Computed values

compound	space group	case	method	remark	result
B20 NiSi	P213	Ir substituting for Si, 1 in 16	r2SCAN	-	DOS within ~0.4 eV of EF 0.321 states/eV per atom
FrScSe2	P63/mmc	As substituting for Se, 1 in 16	PBEsol	doubtful: the moment doesn't fit the electron count, so bands are partly filled on this k-mesh	total spin moment per cell 0.532 μB; maximum local spin moment 0.157 μB
BaSrRhO3	C2/m	S substituting for O (site 2 of 3), 1 in 18	vdW-DF2	doubtful: it includes the strain energy of another functional's geometry	substitution energy E_sub 2.32 eV
FePdP	P4/nmm	S substituting for P, 1 in 8	MVS	-	DOS within ~0.4 eV of EF 0.929 states/eV per atom
rhombohedral LiN3	R-3m, No. 166	(11-20) face, 4.9 Å thick film	PBEsol	-	electron affinity χ 2.28 eV
Mg2Sc2Pt3	R-3m	-	SevenNet-0 (machine-learned potential)	-	cell volume per atom 19.1 Å³/atom
monoclinic ScSbSe2Te	Cm, No. 8	-	rVV10	-	hole effective mass (harmonic mean over directions) 0.374 mₑ
trigonal Ag3LaSb2	P-3m1, No. 164	neutral lanthanum antisite on the silver site (La_Ag) (6-fold site), cell size N_atoms = 36	PBEsol	doubtful	total spin moment per cell 0.351 μB; maximum local spin moment 0.039 μB
Al2FeMn	-	(110) film, about 8 Å thick, with indium in place of the outermost aluminum	vdW-DF-C09	-	E_vac − EF 4.01 eV
tetragonal Pd3Fe	I4/mmm, No. 139	neutral palladium vacancy (V_Pd) (site 1 of 2), 32-atom supercell, Fe-rich conditions	r2SCAN	doubtful: it includes the strain energy of another functional's geometry	energy of formation 0.92 eV
tetragonal MoLa2O6	I41/acd, No. 142	tungsten on the molybdenum site (W_Mo), 1 out of 4	HSE06	-	substitution energy E_sub -0.69 eV
orthorhombic InNi2Te	Pbcm, No. 57	neutral tellurium antisite on the indium site (Te_In), cell size N_atoms = 32	HSE06	-	DOS within ~0.4 eV of EF 0.391 states/eV per atom
trigonal Pt2RhMg3	P-3m1, No. 164	calcium on the magnesium site (Ca_Mg) (next to 4 Pt and 4 Rh), 1 out of 24	PET-OMat-S (machine-learned potential)	-	substitution energy E_sub 0.79 eV
CrCuAl	P4/nmm	(101) surface, 8.3 Å film	r2SCAN	-	DOS within ~0.2 eV of EF 0.593 states/eV per atom
Pt9Sn2Bi	P4/mmm	neutral Sn-on-Pt antisite (site 3 of 4), 24-atom cell	r2SCAN	-	DOS within ~0.4 eV of EF 0.592 states/eV per atom
rhombohedral Ga2CoFe4	R-3m, No. 166	-	PBEsol	-	a-axis lattice constant 3.988 angstrom; unit cell dimension c 17.40 angstrom; theoretical density 8.768 g/cm³; nearest-neighbor distance averaged over all atoms 2.401 angstrom; shortest interatomic distance 2.330 angstrom
ScAgGa	Immm	(100) surface, 4.5 Å film	r²SCAN+D3(BJ)-ATM	-	DOS within ~0.2 eV of EF 0.888 states/eV per atom
monoclinic Al5P4Sb	Cm, No. 8	(010) face, 4.0 Å thick film	HSE06	-	surface energy σ 0.68 J/m2
tetragonal Mo5Nb2Ta	I4/mmm, No. 139	-	HSE06	-	DOS within ~0.4 eV of EF 0.472 states/eV per atom
orthorhombic AlIn2P3	C2221, No. 20	-	HSE12s+SOC	-	calculated maximum gap around the Fermi energy 2.213 eV; calculated energy gap between occupied and unoccupied states 2.213 eV
trigonal ZrAgKF6	P312, No. 149	bromine on the fluorine site (Br_F), 5.56% Br-doped	PBEsol	-	a-axis lattice constant 5.985 angstrom; unit cell dimension c 5.527 angstrom; average nearest-neighbor distance at the doped site 2.506 angstrom; relative variation of the volume per atom 3.885 %
rhombohedral Al4PSb3	R3m, No. 160	neutral antimony antisite on the phosphorus site (Sb_P), pure-element reservoirs, 32-atom supercell	r2SCAN	-	energy of formation 0.46 eV
triclinic CdAg2SiSeTe3	P1, No. 1	-	PBEsol	-	E_form -0.16 eV per atom
trigonal Sn6CuAu5	P-31m, No. 162	(11-20) face, 3.7 Å thick film	MACE-MPA-0 (machine-learned potential)	-	surface energy σ 0.42 J/m2